Calculated properties

HfAg₂Rb₂S₄ in No. 21, Sb_Hf, on 1 of 4 sublattice sites by LDA => net magnetic moment of the simulation cell (spin only) 0.998 μ_B, highest spin moment of any atom 0.134 μ_B